DFT results

When Cl5Cs2In (P4/mmm) (+0.5% [100] uniaxial strain) is calculated with PBEsol, the ΔE vs. the undeformed cell is 0.051 meV atom⁻¹ and the uniaxial stress σ (positive in tension) is 0.093 GPa.
We ran PBEsol on Fe4PdPt (F-43m) (-1% [001] uniaxial strain) and found that its ΔE vs. the undeformed cell is 0.885 meV atom⁻¹ and its uniaxial stress σ (positive in tension) is -2.237 GPa.
When rutile O2Sn (+0.8% [110] uniaxial strain) is calculated with rVV10, the ΔE vs. the undeformed cell is 0.715 meV atom⁻¹ and the uniaxial stress σ (positive in tension) is 2.436 GPa.
We ran AM05 on stannite CdCu2Se4Sn (I-42m) ([100]–[001] shear strain: +6.75%) and found that its ΔE vs. the undeformed cell is 9.958 meV atom⁻¹ and its shearing stress (τ) is 1.902 GPa.
We ran optPBE-vdW on As2Ge3Sb (C2/m) (-1.5% (001) biaxial strain) and found that its ΔE vs. the undeformed cell is 3.580 meV atom⁻¹ and its avg. in-plane stress (+ = tension) is -1.420 GPa.
We ran PBEsol on Ge4PoSTe2 (Fmm2) (+1.6% (001) biaxial strain) and found that its ΔE vs. the undeformed cell is 4.137 meV atom⁻¹ and its avg. in-plane stress (+ = tension) is 1.626 GPa.
When As2Cd (I4122) ((110) in-plane biaxial strain of +2%, no out-of-plane cell relaxation) is calculated with SevenNet-l3i5+D3(BJ) (machine-learned potential), the ΔE vs. the undeformed cell is 5.850 meV atom⁻¹ and the avg. in-plane stress (+ = tension) is 1.764 GPa.
When Nb7Ta4 (P-1) ((001) in-plane biaxial strain of -1.5%, no out-of-plane cell relaxation) is calculated with PET-MAD-S 1.6 (machine-learned potential), the ΔE vs. the undeformed cell is 6.245 meV atom⁻¹ and the avg. in-plane stress (+ = tension) is -3.702 GPa.
When ordered Ta0.625Nb0.375 (P4/mmm) ((001) in-plane biaxial strain of +1.5%, no out-of-plane cell relaxation) is calculated with SevenNet-l3i5 (machine-learned potential), the ΔE vs. the undeformed cell is 10.02 meV atom⁻¹ and the avg. in-plane stress (+ = tension) is 5.636 GPa.
We ran PET-OMat-S (machine-learned potential) on BeCuSe2 (I-42d) (+1% [110] uniaxial strain) and found that its ΔE vs. the undeformed cell is 0.322 meV atom⁻¹ and its uniaxial stress σ (positive in tension) is 0.571 GPa.
When As2BaZr (P63/mmc) (+0.5% (10-10) biaxial strain) is calculated with PET-MAD-S 1.6 (machine-learned potential), the ΔE vs. the undeformed cell is 0.614 meV atom⁻¹ and the avg. in-plane stress (+ = tension) is 0.698 GPa.
We ran PET-OMat-S (machine-learned potential) on Ag4Co3Cu (P2/m) ((001) in-plane biaxial strain of +1.5%, no out-of-plane cell relaxation) and found that its ΔE vs. the undeformed cell is 5.161 meV atom⁻¹ and its avg. in-plane stress (+ = tension) is 3.596 GPa.
We ran Stillinger-Weber (force field) on ordered CdSe0.5Te0.5 (P-4m2) (+3% [100] uniaxial strain) and found that its ΔE vs. the undeformed cell is 5.322 meV atom⁻¹ and its uniaxial stress σ (positive in tension) is 1.848 GPa.
We ran r²SCAN on Ag8Ni (I4/mmm) ((001) in-plane biaxial strain of +3%, no out-of-plane cell relaxation) and found that its ΔE vs. the undeformed cell is 19.17 meV atom⁻¹ and its avg. in-plane stress (+ = tension) is 5.704 GPa.
When CuLa3Se7Sn (P63) (-1% (0001) biaxial strain) is calculated with r²SCAN, the ΔE vs. the undeformed cell is 0.937 meV atom⁻¹ and the avg. in-plane stress (+ = tension) is -0.545 GPa.
We ran r²SCAN+D3(BJ) on IF5 (Cmc21) (+3% biaxial strain in the (001) plane, other dimensions held) and found that its ΔE vs. the undeformed cell is 0.092 meV atom⁻¹ and its avg. in-plane stress (+ = tension) is 0.742 GPa.
We ran r²SCAN on AgAuK2P2Rb2 (Pm) ((010) in-plane biaxial strain of +1.5%, no out-of-plane cell relaxation) and found that its ΔE vs. the undeformed cell is 2.295 meV atom⁻¹ and its avg. in-plane stress (+ = tension) is 0.824 GPa.
When InSe (I4/mmm) (-1% (110) biaxial strain) is calculated with PET-MAD-S 1.6 (machine-learned potential), the ΔE vs. the undeformed cell is 1.995 meV atom⁻¹ and the avg. in-plane stress (+ = tension) is -1.317 GPa.
We ran MACE-MPA-0 (machine-learned potential) on La8P4SSe2 (C2/m) (-0.8% [010] uniaxial strain) and found that its ΔE vs. the undeformed cell is 0.788 meV atom⁻¹ and its uniaxial stress σ (positive in tension) is -1.105 GPa.
When ordered Sb2S0.5Se1.5Te (R3m) (-3% (0001) biaxial strain) is calculated with rev-vdW-DF2, the ΔE vs. the undeformed cell is 13.99 meV atom⁻¹ and the avg. in-plane stress (+ = tension) is -2.706 GPa.
When ordered Ga0.4Al0.6P (Cm) (-0.75% [100] uniaxial strain) is calculated with GFN1-xTB (tight binding), the ΔE vs. the undeformed cell is 0.431 meV atom⁻¹ and the uniaxial stress σ (positive in tension) is -0.860 GPa.
When MnNiZr8 (C2/m) (+0.75% [010] uniaxial strain) is calculated with PET-OMat-S (machine-learned potential), the ΔE vs. the undeformed cell is 0.356 meV atom⁻¹ and the uniaxial stress σ (positive in tension) is 0.749 GPa.
When Bi3SbSeTe5 (R3m) (+3% (0001) biaxial strain) is calculated with GFN1-xTB (tight binding), the ΔE vs. the undeformed cell is 10.10 meV atom⁻¹ and the avg. in-plane stress (+ = tension) is 1.813 GPa.
We ran PET-OMat-S (machine-learned potential) on AgPt (R-3m) (+0.5% (0001) biaxial strain) and found that its ΔE vs. the undeformed cell is 0.682 meV atom⁻¹ and its avg. in-plane stress (+ = tension) is 1.312 GPa.